Computed values

Q: What does PBEsol give for the (11-20) surface of CuGeAsS in R3m (5.7 Å film)?
A: The WF is 5.16 eV.

Q: What does r2SCAN give for the (101̄1) surface of Al₄CuNi₂ in #166 (10.4 Å thick film)?
A: The WF is 4.37 eV.